First-principles data

AlN(10-10), with one NH2 on each top Al and one H on each top N, etch step *Al + *NH2 + HI(g) → *Al-I + NH3(g) (HI turning NH2 into NH3), 0.93 nm² cell / RPBE//r2SCAN+rVV10 (remark: not checked against measurements) / relative energy of the separated products (separated reactants = 0) -0.46 eV / E(separated products) − E(separated reactants) at the best site found -0.55 eV
the reaction CH2N(CH2)CH2CH2N* → CH2N(CH)CH2CH2N* + H* on Co/Si-terminated CoSi2(110) / RPBE//rev-vdW-DF2 (remark: not checked against measurements) / ΔE of reaction with adsorbates at infinite separation 0.17 eV
elementary step HCl* → Cl* + H* on the (110) surface of RhAl terminated by both Al and Rh, pre-covered with 8.9 O per nm², surface cell area 1.01 nm² / rev-vdW-DF2 (remark: not checked against measurements; the surface itself rearranges; an adsorbed state may be short-lived; only a state on top of the layer, and a chemisorbed one may have been missed; may include a further rebuilding of the surface) / ΔE of reaction with adsorbates at infinite separation -1.20 eV
reaction Ti(CH3CH(CH3)O)2* + H* → Ti(CH3CH(CH3)O)* + CH3CH(CH3)OH* on Si/Ti-terminated C54-TiSi2(131) (axes a < b < c) / rev-vdW-DF2 (remark: this method puts whole depositions too far uphill) / ΔE of reaction with adsorbates at infinite separation 1.72 eV
reaction Ru(Me-amd)2(CO)2* → Ru(Me-amd)2(CO)* + CO* on Ru(0001), Me-amd: N,N'-dimethylacetamidinate / rev-vdW-DF2 (remark: this method puts whole depositions too far uphill) / ΔE of reaction with adsorbates at infinite separation -0.34 eV
(01-12) face of α-AlF3 after addition of one AlF3 formula unit, ligand transfer F* + Al(NMe2)3 → NMe2* + AlF(NMe2)2, which hands NMe2 to the added Al atom (originally bonded to 5 F), 1.92 nm² surface cell / ωB97M-V//r2SCAN+rVV10 (remark: not checked against measurements; the product has a lower form) / ΔEr from isolated reactants to desorbed products -0.05 eV
reaction Pt(CH3)3(Cp)* → Pt(CH2)(CH3)2(Cp)* + H* on Pt(111) / RPBE//rev-vdW-DF2 (remark: this method puts whole depositions too far uphill; an adsorbate's ring lies on the surface, and has nearly left its metal) / ΔE of reaction with adsorbates at infinite separation -0.58 eV
bond-breaking step N2H4* → NH2NH* + hydrogen adatom on iridium (111) with a preadsorbed CH2CHCH2 density of 2.9 nm⁻², surface cell area 1.03 nm² / optB88-vdW//rev-vdW-DF2 (remark: not checked against measurements; the layer rearranges into a higher form than its reference, and a lower one may exist) / ΔE of reaction with adsorbates at infinite separation -0.27 eV
reaction CH3OH* → CH3* + OH* on Rh(211) precovered with 1.7 acac per nm², 1.78 nm² cell, acac: acetylacetonate / rev-vdW-DF2 (remark: not checked against measurements) / ΔE of reaction with adsorbates at infinite separation -0.63 eV
reaction Cu(cyclo[CCHCHCHCH])* → Cu* + cyclo[CCHCHCHCH]* on Al/Cu-terminated θ-CuAl2(101) / r2SCAN+rVV10//rev-vdW-DF2 (remark: this method puts whole depositions too far uphill) / ΔE of reaction with adsorbates at infinite separation -0.09 eV
bare α-MoO3(010), ligand transfer O* + SOBr2 → O-SOBr* + Br*, which hands Br to a top Mo atom (originally bonded to 6 O), 1.29 nm² cell / rev-vdW-DF2//r2SCAN+rVV10 (remark: not checked against measurements; the ligand ends on another atom; the slab may be too thin) / reaction energy ΔE = E(product) − E(separated reactants), most favorable site found 0.81 eV
Si0.5Ge0.5(100)-(2×1) with one Cl per dimer atom, etch step Cl(g) → Cl (on its neighbour Si), with the surface's Ge-Si parted (the first reaction of Cl• near the Ge-Si dimer bond of (*Si)2(*SiCl)GeCl), near the site: one Si atom starts bonded to Cl at 2.04, Ge at 2.38, Ge at 2.39, Ge at 2.46 Å, 1.22 nm² cell / r2SCAN+rVV10 (remark: not checked against measurements; a structure isn't fully relaxed; its electronic state is in doubt; one random arrangement of the alloy; without the halogen atom's spin-orbit coupling) / reaction energy from the separated reactants to the product -1.67 eV